HSEsol run on Mo2IrNiGe2 (#115), (0 0 1) slab, 6.3 Å film (remark: doubtful: it includes the strain energy of another functional's geometry) finished: surface energy = 1.63 J/m2
GGA-PBEsol run on Ru2PtNiAl4 (P4mm), (110) surface, 6.4 Å film finished: surface energy = 2.01 J/m2
r²SCAN run on ScNbRuRh (#216), (1 1 0) slab, 6.7 Å film finished: surface energy = 1.88 J/m2
MACE-MPA-0 (machine-learned potential) run on Ag4Zn2Ga5 (#12), (1 0 0) slab, 9.5 Å film finished: surface energy = 0.49 J/m2
PET-OMAD-S (machine-learned potential) run on Mg5Pt3 (#140), (1 0 0) slab, 10.2 Å film finished: surface energy = 1.41 J/m2
optPBE-vdW run on Pd2Cu3Ga8 (Cmmm), (010) surface, 6.1 Å film (remark: doubtful: it includes the strain energy of another functional's geometry) finished: surface energy = 1.08 J/m2
GGA-PBEsol run on Rb2HOCl (#11), (1 0 0) slab, 12.5 Å film finished: surface energy = 0.18 J/m2
GGA-PBEsol run on Pb3TeO4I2 (#38), (0 1 0) slab, 5.7 Å film finished: surface energy = 0.43 J/m2
HSE12s+SOC run on PtZnIn (F-43m), (110) surface, 4.3 Å film (remark: doubtful: it includes the strain energy of another functional's geometry) finished: surface energy = 0.95 J/m2
HSE run on Sr3As2 (#71), (1 0 0) slab, 13.7 Å film (remark: doubtful: it includes the strain energy of another functional's geometry) finished: surface energy = 0.75 J/m2
HISS run on CsBi2F7 (#65), (1 0 0) slab, 3.6 Å film (remark: doubtful: it includes the strain energy of another functional's geometry) finished: surface energy = 0.25 J/m2
GGA-PBEsol run on Hf2Sb (#139), (0 0 1) slab, 18.9 Å film finished: surface energy = 2.50 J/m2
r²SCAN run on Sc2TiB6 (P6/mmm), (10-10) surface, 13.9 Å film finished: surface energy = 3.06 J/m2
MACE-MPA-0 (machine-learned potential) run on Nb2VSe4 (#12), (0 1 0) slab, 5.2 Å film (remark: not the ground state) finished: surface energy = 0.71 J/m2
MACE-MPA-0 (machine-learned potential) run on VW2Cr3 (#123), (1 0 1) slab, 11.2 Å film finished: surface energy = 3.58 J/m2
r2SCAN+SOC run on Mg2Nb2O7 (#12), (1 1 0) slab, 10.4 Å film (remark: doubtful: it includes the strain energy of another functional's geometry) finished: surface energy = 0.71 J/m2